Calculated properties

- amorphous SiO2 with 2.1 OSiMe3 and 2.1 OH per nm², band of the symmetric Si-O stretch of OH bonded to Si (mixed with the bend of OH bonded to Si; motion of the slab's own bonds; one mode per cell), 1.5 nm² cell: r2SCAN+rVV10 (remark: not checked against measurements; one small patch, and a learned potential made the glass) absolute IR intensity A per cell (E-field perpendicular to the surface) 0.9 km/mol